NaZnP (P6_3/mmc) by PBEsol → atomic volume 19.7 Å^3/atom
TaNbCo6Al4 (I4/mmm) by mBEEF → DOS within ~0.4 eV of E_F 0.494 states/eV per atom
ZrWFe2 (P4/mmm) by PBEsol → DOS within ~0.2 eV of E_F 0.869 states/eV per atom, average band velocity magnitude at E_F 3.081 10⁵ m/s, spin polarization around the Fermi energy 32.13 %, Hill shear modulus 55.96 GPa, isotropic Young's modulus in the Voigt–Reuss–Hill (VRH) scheme 154.2 GPa, C11 297.6 GPa
MgZn3Se2Te2 (Amm2) by r²SCAN → hole effective mass (harmonic mean over directions) 0.302 m_0